Calculations on an O atom (neighbours Ga at 1.80 Å (which has 4 O), In at 2.10 Å (5 O), In at 2.16 Å (6 O)) in amorphous multicomponent oxide with In, Ga and Zn cations in a mole ratio of 3:2:1 (defect-free, quenched sample 6) with r2SCAN ΔSCF (remark: not checked against measurements; a learned potential made the glass) yield an O 1s BE shift vs. mean O BE of the defect-free film of 0.18 eV.
Calculations on an O atom (bonded to 1 O at 1.45 Å, 1 Hf at 2.11 Å and 1 In at 2.17 Å; 4.5 Å from the defect's centre; 0.2 Å into the amorphous In2O3 from the interface) at Al on In's site with added H (charge +3; 4.1 Å into the amorphous In2O3 from the interface) in a stack of amorphous In2O3 capped with amorphous HfO2 with r2SCAN ΔSCF on HSE06 geometries (remark: atoms' shifts narrowly missed their lab check; one small model of the interface; includes a wider rearrangement of the stack) yield an O 1s core-level shift (CLS) referenced to the same atom in the defect-free cell of 3.06 eV.
Calculations on an O atom (neighbours Ga at 1.87 Å (which has 4 O), Ga at 1.88 Å (5 O), Ga at 1.89 Å (4 O); 2.45 Å from the defect) at an O vacancy (charge 0; the missing O was bonded to 2 Ga and 1 Zn; nearest metals Ga at 1.3 Å, Zn at 1.8 Å, Ga at 2.4 Å, Ga at 2.9 Å and Zn at 3.5 Å) in amorphous oxide of Ga and Zn in the atomic ratio 5:1 with HSE06 ΔSCF on r2SCAN geometries (remark: not checked against measurements; a learned potential made the glass) yield an O 1s BE shift vs. mean O BE of the defect-free film of 0.37 eV.
With PBEsol ΔSCF on r2SCAN+rVV10 geometries, we obtain for an O atom (bonded to 2 O) of intact adsorbed O3 on bare m-HfO2(001) surface (coverage 0.95 per nm²) (remark: not checked against measurements; the surface is metastable, as it has a lower form; at best metastable, as a reacted form is lower; a bond of the surface opens; less sure, as electrons probably drifted into a level that the hole pulls down) a ΔBE O 1s (ref. O bonded to 2 O in gas-phase O3) of -6.71 eV.
Calculations on an O atom (bonded to 3 Si at 1.72 to 1.84 Å; 4.8 Å from the defect's centre; 5.9 Å into the amorphous SiO2 from the other interface) at an O vacancy (charge +2; 4.6 Å into the amorphous SiO2 from the interface) in a stack of SiO2 on 4H-SiC(1-100) with PBEsol ΔSCF on HSE06 geometries (remark: atoms' shifts narrowly missed their lab check; one small model of the interface; atoms move off their sites; not converged with the cell's size) yield an O 1s core-level shift (CLS) referenced to the same atom in the defect-free cell of 2.79 eV and a ΔE_B^initial(O 1s) vs. the same atom without the defect of 3.20 eV.
Calculations on a surface O atom (bonded to H and 2 La, and to Ta of the adsorbate; donating an H bond to O; 0.1 Å above the adsorbate-free surface's top heavy atom) beside the adsorbed product of the step O-H* + Ta(NMe2)5 → O-Ta(NMe2)4* + HNMe2 on hydroxylated (0001) slab of hexagonal La2O3 (OH coverage: 10.0 nm⁻²) (coverage 0.83 per nm²) with PBEsol ΔSCF on r2SCAN+rVV10 geometries (remark: its lab check passed, but had no case like this; one of several forms of this termination; the surface is metastable, as it has a lower form; the substrate's O line converged slowly; the product may have lower forms; a little less sure, as it converged slowly) yield a ΔE_B(O 1s) relative to the substrate line of 2.29 eV.
With PBEsol ΔSCF on r2SCAN+rVV10 geometries, we obtain for an O atom (bonded to H and C, and to Rh of the surface) of intact adsorbed tBuOH on pristine Rh(111) (coverage 1.01 per nm²) (remark: not checked against measurements) a core-level O 1s binding-energy shift (relative to O bonded to H and C in gaseous tBuOH, after adding the adsorbate-free surface's work function) of -0.50 eV.
With PBEsol ΔSCF on r2SCAN+rVV10 geometries, we obtain for an O atom (in C4H10AlO4; bonded to O and C) of the adsorbed product of the step O-AlMe(OiPr)* + O3 → O-AlMe(OCMe2-OOOH)* (earlier: AlMe2(OiPr) monomer binds at O-H and loses Me as CH4) on hydroxylated α-Al2O3(0001), with 15.3 bridging OH per nm² (coverage 0.73 per nm²) (remark: not checked against measurements; the product may have lower forms; less sure, as electrons probably drifted into a level that the hole pulls down) an O 1s core-level shift (CLS) from O bonded to O in the free O3 molecule of -4.24 eV.
With PBEsol ΔSCF on HSE06 geometries, we obtain for an O atom (bonded to 1 W at 1.77 Å and 1 In at 2.19 Å with an angle of 147°; bonded to the added W; 0.6 Å into the bixbyite In2O3 from the interface) at W on In's site with added H (charge +3; spin moment 1 μB; at the interface) in a stack of amorphous Al2O3 film on bixbyite-phase In2O3(001) (remark: atoms' shifts narrowly missed their lab check; one small model of the interface; the mean of any spin-split line; includes a wider rearrangement of the stack) a core-level O 1s binding-energy shift (relative to the mean line inside the bixbyite In2O3 without the defect) of 1.90 eV.
Calculations on an O atom (bonded to 4 Hf at 2.02 to 2.56 Å; 3.6 Å from the defect's centre; 3.3 Å into the amorphous HfO2 from the electrode's outer plane) at an O vacancy (3.8 Å into the amorphous HfO2 from the electrode's outer plane) in a stack of Ti3AlC(001)/amorphous HfO2/Ti3AlC(001) with LAK ΔSCF on r2SCAN geometries (remark: atoms' shifts narrowly missed their lab check; one small model of the interface; the stack's own moments are left out; the shift's zero is unsure by a few tenths of an eV) yield an O 1s core-level shift relative to the mean binding energy 3 to 5.5 Å from the metal in defect-free amorphous HfO2 of -0.15 eV.
With PBEsol ΔSCF on r2SCAN+rVV10 geometries, we obtain for an O atom (in C6H16O4V; bonded to H and V; accepting 2 H bonds from O, donating an H bond to O; one of 2 alike) of the adsorbed product of the step O-VO(OiPr)2* + H2O → O-V(OH)2(OiPr)2* (earlier: VO(OiPr)3 binds at O-H and loses OiPr as iPrOH) on (101)-oriented α-cristobalite SiO2 with a single-silanol surface concentration of 4.9 × 10¹⁴ cm⁻² (coverage 0.61 per nm²) (remark: not checked against measurements; the product may have lower forms) a core-level O 1s binding-energy shift (relative to O bonded to V in gaseous VO(OiPr)3) of 0.63 eV.
With LAK ΔSCF on r2SCAN geometries, we obtain for an O atom (neighbours Zn at 1.97 Å (which has 4 O), Zn at 2.08 Å (5 O), In at 2.17 Å (6 O), Zn at 2.37 Å (4 O); 2.57 Å from the defect) at interstitial H (charge -1; as H on metal; nearest metals Zn at 1.6 Å, In at 1.8 Å, Zn at 2.3 Å, Zn at 3.3 Å and In at 3.4 Å) in amorphous oxide of In and Zn in the atomic ratio 1:2 (remark: not checked against measurements; a learned potential made the glass; usually not the lowest form at this charge; without the cell's charged background, about 0.2 eV higher per unit of positive charge) an O 1s BE shift vs. mean O BE of the defect-free film of -0.68 eV.
Calculations on an O atom (of a hydroxyl; neighbours Zn at 2.04 Å (which has 4 O), Zn at 2.05 Å (4 O), In at 2.14 Å (5 O); H at 0.979 Å; 0.98 Å from the defect) at interstitial H (charge +1; as a hydroxyl; nearest metals In at 2.5 Å, Zn at 2.5 Å, Zn at 2.6 Å, Zn at 2.8 Å and Zn at 2.8 Å) in amorphous oxide of In and Zn in the atomic ratio 1:5 with HSE06 ΔSCF on r2SCAN geometries (remark: a learned potential made the glass; includes a lasting rearrangement of the glass; without the cell's charged background, about 0.2 eV higher per unit of positive charge) yield an O 1s BE shift vs. mean O BE of the defect-free film of 1.86 eV.
With r2SCAN ΔSCF on HSE06 geometries, we obtain for an O atom (bonded to 1 H at 1.00 Å, 1 Al at 1.84 Å and 1 Ga at 1.93 Å; bonded to the added H; 0.8 Å into the amorphous Al2O3 from the interface at the Ga face (0001) of GaN) at an O vacancy with added 2 H (charge +4; 1.7 Å into the amorphous Al2O3 from the interface at the Ga face (0001) of GaN) in a stack of Al2O3/GaN(0001) (remark: atoms' shifts narrowly missed their lab check; one small model of the interface; the glass has partly ordered; includes a wider rearrangement of the stack; the passivant doesn't stay bonded at the defect) a ΔBE(O 1s) vs. the interior mean of defect-free amorphous Al2O3 of 2.20 eV.
With RPBE ΔSCF on r2SCAN+rVV10 geometries, we obtain for an O atom (in OH; bonded to H, and to 3 Cu of the surface) of reacted HNO3 (split into NO2 (on Cu) and OH (on Cu)) on bare Cu(111) (coverage 1.14 per nm²) (remark: not checked against measurements; other products may be lower) an O 1s CLS with the bare substrate's work function added, vs. gaseous HNO3 (O site bonded to H and N) of -5.32 eV.
With r2SCAN ΔSCF on HSE06 geometries, we obtain for an O atom (bonded to 2 Si at 1.60 to 1.67 Å with an angle of 140°; 3.3 Å from the defect's centre; 0.4 Å into the amorphous SiO2 from the interface) at a Si dangling bond (backed by three Si, a centre of the Pb family) (charge -1; 0.6 Å into the Si0.75Ge0.25 from the interface) in a stack of Si0.75Ge0.25(110)/SiO2 heterostructure with the Si0.75Ge0.25 epitaxially strained to Si (remark: atoms' shifts narrowly missed their lab check; one small model of the interface) an O 1s core-level shift (CLS) referenced to the same atom in the defect-free cell of -0.53 eV.
Calculations on a pair made of Hf-site Al and Hf-site W in HfZrO4 (No. 7) (polar orthorhombic phase, Hf and Zr in alternate (001) planes, charge +1, atom: O with 1 Al at 2.05 Å, 2 Zr at 2.17 to 2.43 Å and 1 W at 2.19 Å, 2.1 Å from the defect) with r2SCAN ΔSCF (remark: such values missed their lab check) yield an O 1s binding energy shift with respect to the corresponding site in the pristine bulk of -0.03 eV, an O 1s BE shift referenced to the mean over O sites in the pristine host of 0.19 eV, an O 1s initial-state CLS vs. the equivalent site in defect-free bulk of 0.19 eV and a final-state term of the O 1s CLS (referenced to the equivalent site in the defect-free bulk) of -0.22 eV.
With r2SCAN ΔSCF, we obtain for an O atom (neighbours Ga at 1.86 Å (which has 4 O), Zn at 2.00 Å (4 O), In at 2.17 Å (6 O), In at 2.57 Å (4 O); 3.58 Å from the defect) at an O vacancy holding one H (charge -1; as H on metal; the missing O was bonded to 1 In and 2 Zn; nearest metals Zn at 1.2 Å, In at 1.8 Å, Zn at 2.0 Å, Zn at 3.2 Å and Zn at 3.3 Å) in amorphous In-Ga-Zn oxide (In:Ga:Zn = 2:1:3) (remark: not checked against measurements; a learned potential made the glass; it may ionize in a larger cell; metals trap two of the electrons, and in HSE06 such forms are almost never as stable as charge +1; without the cell's charged background, about 0.2 eV higher per unit of positive charge) an O 1s BE shift vs. mean O BE of the defect-free film of -0.05 eV.
Calculations on an O atom (neighbours In at 2.14 Å (which has 6 O), In at 2.16 Å (6 O), In at 2.16 Å (6 O), In at 2.20 Å (6 O)) in In2O3 (amorphous) (defect-free, quenched sample 5) with r2SCAN ΔSCF (remark: not checked against measurements; a learned potential made the glass) yield an O 1s BE shift vs. mean O BE of the defect-free film of 0.42 eV.
With HSE06 ΔSCF on r2SCAN geometries, we obtain for an O atom (neighbours Ga at 1.81 Å (which has 3 O), Ga at 1.85 Å (4 O), Zn at 1.92 Å (3 O); 2.54 Å from the defect) at an O vacancy (charge 0; the missing O was bonded to 3 Ga and 1 Zn; nearest metals Ga at 1.6 Å, Ga at 1.7 Å, Ga at 2.1 Å, Zn at 2.4 Å and Ga at 3.1 Å) in amorphous Ga-Zn oxide (Ga:Zn = 1:2) (remark: not checked against measurements; a learned potential made the glass) an O 1s BE shift vs. mean O BE of the defect-free film of 0.94 eV.
With HSE06 ΔSCF on r2SCAN geometries, we obtain for a pair made of Hf-site Ti and an O monovacancy in zircon-type HfSiO4 (charge +2, atom: O with 2 Si at 1.65 to 1.76 Å and 1 Hf at 2.29 Å, 4.2 Å from the defect) (remark: such values missed their lab check) a ΔE_B(O 1s) relative to the perfect crystal of 1.74 eV.
With HSE06 ΔSCF on r2SCAN geometries, we obtain for an O atom (neighbours In at 2.10 Å (which has 5 O), In at 2.14 Å (5 O), In at 2.19 Å (5 O), In at 2.21 Å (6 O); 3.18 Å from the defect) at an O vacancy holding one H (charge +1; as H on metal; the missing O was bonded to 2 In and 2 Zn; nearest metals Zn at 1.8 Å, Zn at 2.0 Å, In at 2.1 Å, In at 3.0 Å and In at 3.7 Å) in amorphous oxide of In and Zn in the atomic ratio 2:1 (remark: not checked against measurements; a learned potential made the glass; includes a lasting rearrangement of the glass; without the cell's charged background, about 0.2 eV higher per unit of positive charge) an O 1s BE shift vs. mean O BE of the defect-free film of 0.76 eV.
Calculations on an O atom (in C8H20N2OTa; bonded to H and Ta, and to Ga of the surface) of the adsorbed product of the step O-Ta(NtBu)(NEt2)2* + H2O → O-Ta(NtBu)(NEt2)(OH)* + HNEt2 (earlier: Ta(NtBu)(NEt2)3 binds at O-H and loses NEt2 as HNEt2) on amorphous InGaZnO4 with 6.9 OH per nm² (coverage 0.86 per nm²) with PBEsol ΔSCF on r2SCAN+rVV10 geometries (remark: not checked against measurements; one small patch, and a learned potential made the glass; the surface is metastable, as it has a lower form; the product may have lower forms) yield an E_B(O 1s) − E_B(O 1s of O bonded to 2 H in gas-phase H2O) of -3.05 eV.
Calculations on an O atom (bonded to 2 W at 2.05 to 2.18 Å and 2 Hf at 2.14 to 2.21 Å; 3.9 Å from the defect's centre; 1.6 Å into the orthorhombic Hf0.5Zr0.5O2 from the electrode's outer plane that the polarization points towards) at F on O's site (2.1 Å into the orthorhombic Hf0.5Zr0.5O2 from the electrode's outer plane that the polarization points towards) in a stack of W(001)/orthorhombic Hf0.5Zr0.5O2/W(001) stack with r2SCAN ΔSCF (remark: atoms' shifts narrowly missed their lab check; one small model of the interface) yield an O 1s core-level shift (CLS) referenced to the same atom in the defect-free cell of 0.09 eV.
With PBEsol ΔSCF on r2SCAN+rVV10 geometries, we obtain for an O atom (in C5H7O2; bonded to C, and to 2 Y of the surface) of reacted acetylacetone (enol) (split into C5H7O2 (on Y) and H (on O)) on fluorinated bixbyite Y2O3(111) at a bridging F coverage of 3.1 nm⁻² (coverage 0.52 per nm²) (remark: not checked against measurements; other products may be lower) a core-level shift (CLS) of O 1s with respect to O bound to C in the free acetylacetone molecule of -0.76 eV.
Calculations on an O atom (neighbours Ga at 1.79 Å (which has 4 O), Zn at 1.91 Å (4 O), Zn at 1.94 Å (4 O)) in amorphous multicomponent oxide with In, Ga and Zn cations in a mole ratio of 1:3:6 (defect-free, quenched sample 6) with LAK ΔSCF on r2SCAN geometries (remark: not checked against measurements; a learned potential made the glass) yield an O 1s BE shift vs. mean O BE of the defect-free film of 0.12 eV.